Computed values

- F-43m InAs host with carbon incorporated at 1.56% of the arsenic lattice positions (2.8×10²⁰ cm⁻³), periodically arranged neutral impurities, cell dimensions from r2SCAN+rVV10 for the undoped crystal, no spin-orbit interaction: TASK on r2SCAN geometries (remark: the same calculation in HSE06 missed its lab check) theoretical hole-induced band gap change in the pristine host (jellium model, equal carrier density) 0.006 eV, absorption-edge blueshift for the pristine host with as many holes and a uniform compensating background 0.251 eV, hole effective mass from the plasma frequency (undoped host in jellium, same p) 0.452 m0, unscreened plasma energy of the undoped host at the same hole concentration with a jellium background 0.920 eV
- alpha-quartz SiO2 (P3221), Al on Si's site next to As on Si's site, charge -1, spin 1/2, about C1 symmetry, nucleus: Al with 4 O at 1.72 to 1.75 Å, part of the defect, 3.15 Å from the atom with the most spin: DD-PBE0 on HSE06 geometries (remark: this charge is never the stable one; the isotropic part lacks core polarization) a_iso(²⁷Al) -2.02 MHz, axial hyperfine coupling constant b of ²⁷Al with A∥ = a + 2b -0.27 MHz
- AlHCl₂(ads) → AlHCl(ads) + Cl(ads) on Al₃Sc(111) with mixed Al/Sc termination: harmonic transition-state theory on optB88-vdW//rev-vdW-DF2 (remark: the same calculation in rev-vdW-DF2 missed its lab check on barriers) log10 k_fwd (s⁻¹) at 200 °C 11.7, log10 k_fwd (s⁻¹) at 300 °C 11.8, log10 k_fwd (s⁻¹) at 400 °C 11.9, base-10 logarithm of the per-site reverse rate constant in s⁻¹ at 300 °C and unit coverages 9.1, log10 γ at 300 °C, γ = reaction probability per gas-surface collision 0.0
- a bilayer of α-In2Se3 (fourfold side up) on α-In2Se3 (fourfold side down) in AbBcA CaBbC stacking, sites lettered from the bottom, anions in capitals: rev-vdW-DF2 with spin-orbit coupling (remark: not checked against measurements) theoretical bandgap 0.47 eV
- diamond cubic Si (Fd-3m), S on Si's site next to interstitial F, charge +1, atom: S with 3 Si at 2.29 to 2.30 Å and 1 F at 2.46 Å, part of the defect: HSE06 ΔSCF on r2SCAN geometries (remark: such values missed their lab check, which had only other elements; one k-point can split like atoms by about 0.3 eV; less sure, as charge may have moved towards the hole) S 2p binding energy minus that of sulfur substituting for silicon in charge state 0 0.19 eV
- gaseous SbBr3, name: antimony tribromide: ωB97M-V without VV10//ωB97X-D3(BJ) electric dipole moment 2.11 D
- indium gallium oxide (amorphous, 1 In per 1 Ga), O vacancy (charge +1; the missing O was bonded to 3 In and 1 Ga; nearest metals In at 2.1 Å, In at 2.2 Å, In at 2.5 Å, Ga at 3.2 Å and Ga at 3.2 Å): LAK on r2SCAN geometries (remark: not checked against measurements; a learned potential made the glass; this form is never the stable one in HSE06) root-mean-square width of the entire electron spin resonance spectrum arising from indium, gallium and hydrogen hyperfine interactions 227.2 mT, standard deviation of the full EPR spectrum due to In, Ga and H hyperfine splittings excluding the largest-contributing nucleus 81.4 mT, PR_spin (fraction of cell, ≈180 atoms) 0.059
- gas-phase CF₃CH₂OCF₂CHF₂ fragmentation yielding CHF₂CF₂O and CF₃CH₂, parent molecule: 1,1,2,2-tetrafluoroethyl 2,2,2-trifluoroethyl ether: PBE0-D3(BJ)//ωB97X-D3(BJ) (remark: not checked against measurements) BDE at 0 K 3.70 eV
- displacement of 2 H₂O from [Sn(H₂O)₅]²⁺(aq) by C₂H₃N₃(aq) to form [Sn(C₂H₃N₃)(H₂O)₃]²⁺(aq), ligand, in any protonation state: 1,2,4-triazole: PBE0-D3(BJ)/SMD//B3LYP-D4 with no outer waters (remark: the same calculation in ωB97M-V/SMD missed its lab check; the method's mean absolute error on like measurements is 8.8 log units) base-10 logarithm of the binding constant K at 25 °C 1.6
- gaseous AsH(NHMe)2, name: bis(methylamino)arsine: binary-encounter-Bethe (BEB) theory on Hartree-Fock orbitals with an ωB97M-V threshold (remark: not checked against measurements) total ionisation cross section σ_ion for 70 eV electrons 14.4 Å², total ionisation cross section σ_ion for 100 eV electrons 13.9 Å², total ionisation cross section σ_ion for 200 eV electrons 11.0 Å², total ionisation cross section σ_ion for 500 eV electrons 6.38 Å², total ionisation cross section σ_ion for 1000 eV electrons 3.85 Å²
- wurtzite aluminum nitride, Ru_Al defect, spin-polarized, total moment 1 μB at charge state +2 and 0 μB at charge state +1: HISS offset ΔQ of the potential energy curve minima for charge states +2 and +1 0.96 amu^½ Å, maximum ionic displacement between the +2 and +1 charge states 0.07 Å
- NH₃(ads) → NH₂(ads) + H(ads) on Al-terminated γ-TiAl(110): harmonic transition-state theory on rev-vdW-DF2 (remark: this method missed its lab check on barriers) log10 k_fwd (s⁻¹) at 200 °C 4.5, log10 k_fwd (s⁻¹) at 300 °C 5.8, log10 k_fwd (s⁻¹) at 400 °C 6.7, base-10 logarithm of the per-site reverse rate constant in s⁻¹ at 300 °C and unit coverages -0.1, log10 γ at 300 °C, γ = reaction probability per gas-surface collision -2.3
- atomic chlorine adsorbed as a layer on Ni/Si-terminated NiSi(111), A = 1.16 nm²: optB88-vdW//rev-vdW-DF2 (remark: not checked against measurements; the surface itself rearranges; may be far too high, as forms that rebuild the surface were set aside) ΔEf per adsorbate at 12.1 nm^-2 vs. Cl₂(g), mean -1.41 eV
- the reaction NH2* → NH* + H* on Co(0001): r2SCAN+rVV10//rev-vdW-DF2 (remark: the same calculation in rev-vdW-DF2 missed its lab check) Ea from the adsorbed reactant 0.76 eV
- Pca2₁ ZrO₂ with 6.25% Gd on cation sites, compensated by vacancies on 1.56% of O sites, (001) film, -2% biaxial strain, one Zr₃₀Gd₂O₆₃ SQS: r2SCAN+rVV10 (remark: not checked against measurements) orientationally averaged static dielectric constant, clamped cell 29.5, εzz^S (static, z along the film normal) 41.4, mean electronic dielectric constant 4.99, static dielectric tensor component ε11 at fixed strain, with 1 along the long axis a 20.3, static dielectric constant along b at fixed strain 26.8, polar-axis (c) static dielectric constant, strain-clamped 41.4
- zinc blende cadmium telluride (F-43m, #216), Hᵢ defect, charge-state-specific ground-state geometry: HSE06 (remark: not checked against measurements) P_min (q = -1, EF at VBM), lowest principal value of the elastic dipole tensor Pij (P > 0 for expansion) -1.5 eV, intermediate principal value of the force dipole tensor (elastic dipole, positive for dilation of the crystal) in the -1 charge state, EF at the valence band top 0.3 eV, elastic dipole tensor, max. principal value (q = -1, EF at VBM, > 0 for expansion) 1.3 eV